DFT results

Compound & Symmetry & System & Functional & Remark & m_e* [m₀] & lab value \\
\hline
Y2HfGeO7 & Cm & - & PW91 & - & 0.50 & - \\
Ga4ScAlN6 & Cm & - & PBE & - & 0.21 & - \\
KAlZr2O6 & Amm2 & - & r2SCAN & - & 0.63 & - \\
ordered OsGe0.25Si0.75 & R3 & -3% biaxial strain in the (11-20) plane & LDA & doubtful: the gap is so narrow that the bands may be inverted & 0.76 & - \\
HfTiBr5Cl3 & P1 & -1.5% biaxial strain in the (001) plane & PBE+D3(BJ) & doubtful & 3.81 & - \\
huntite-type LaFe3B4O12 & - & +1.5% biaxial strain in the (0001) plane, other dimensions held & r2SCAN & not the ground state; doubtful & 7.38 & - \\
MgZn4S4Se & R3m & - & PBEsol & - & 0.16 & - \\
CoAlO3 & R-3 & at 9 GPa & PBE & - & 1.79 & - \\
Cd3S2Se & Cm & -0.75% biaxial strain in the (100) plane & PBEsol & - & 0.09 & - \\
MgCdZnO3 & P3m1 & -3% biaxial strain in the (0001) plane & PBE & - & 0.21 & - \\
GeSiO4 & C2 & -0.75% uniaxial strain along [100] & PBEsol & - & 0.59 & - \\
NaLuS2 & R-3m & +2.4% shear strain between [1-100] and [11-20] & PBEsol+D3 & doubtful & 0.45 & - \\
Cs2AgBiBr6 & Fm-3m & - & SCAN & - & 0.29 & - \\
ordered In0.5Ga0.5Se & P3m1 & - & rev-vdW-DF2 & doubtful: the gap is so narrow that the bands may be inverted & 0.06 & - \\
BeCd4Zn3Te8 & Pm & +2% biaxial strain in the (100) plane, other dimensions held & LDA & - & 0.08 & - \\
anatase TiO2 & I4_1/amd & +3% biaxial strain in the (100) plane & r2SCAN & - & 0.68 & unstrained TiO2 (anatase, I41/amd): electron mass = 1 m_e (smallest effective mass, slightly oxygen-deficient) \\